Simulation summary

formula  symmetry  method  remark  electron effective mass [m_e]
CsAg2Cl2I  P21/m, monoclinic  hybrid DFT (HSE06)  -  0.45
MgCdAg2Sc2Te6  P1  DFT-LDA  doubtful  0.89
Sc2Ga3N5  Imm2, orthorhombic  DFT (PBEsol)  doubtful  0.79
Rb2AlH5  P4/mmm, tetragonal  DFT (r2SCAN)  -  0.52